Simulation summary

Task: estimate the DFT (PBEsol) result for Nb6Cu3Ag (Amm2) (-2.25% biaxial strain in the (010) plane, other dimensions held) (remark: doubtful: two programs disagree under PBEsol).
Answer: energy relative to the unstrained cell 21.30 meV/atom

Q: What does r2SCAN meta-GGA give for Cu2CdSiS2Te2 (C2) (-1% uniaxial strain along [001])?
A: The energy relative to the unstrained cell is 0.350 meV/atom and the uniaxial stress, positive in tension is -0.478 GPa.

Task: estimate the PET-OMAD-S (machine-learned potential) result for Mg$_{3}$MoP$_{4}$ (Pmn2$_{1}$, #31) (-1% uniaxial strain along [100]).
Answer: energy relative to the unstrained cell 0.186 meV/atom and uniaxial stress, positive in tension -0.240 GPa

Task: estimate the GFN1-xTB (tight binding) result for InAlPAs (Pmm2) (-0.75% uniaxial strain along [001]).
Answer: energy relative to the unstrained cell 0.151 meV/atom and uniaxial stress, positive in tension -0.257 GPa

Q: What does vdW-DF3-opt1 give for rock salt SnTe (-1.5% uniaxial strain along [001])?
A: The energy relative to the unstrained cell is 3.439 meV/atom and the uniaxial stress, positive in tension is -2.215 GPa.

Task: estimate the PET-OMat-S (machine-learned potential) result for TaW3Mo4 (Pmmm) (-0.75% biaxial strain in the (100) plane).
Answer: energy relative to the unstrained cell 2.839 meV/atom and mean in-plane stress, positive in tension -3.808 GPa

Task: estimate the r2SCAN+D3(BJ) result for ordered AlP$_{0.6}$Sb$_{0.4}$ (R3m, #160) (-4.5% biaxial strain in the (10-10) plane).
Answer: energy relative to the unstrained cell 47.32 meV/atom and mean in-plane stress, positive in tension -7.239 GPa

Task: estimate the SOGGA result for AsIn$_{4}$N$_{3}$ (P3m1, #156) (-3.6% uniaxial strain along [0001]) (remark: doubtful).
Answer: energy relative to the unstrained cell 10.23 meV/atom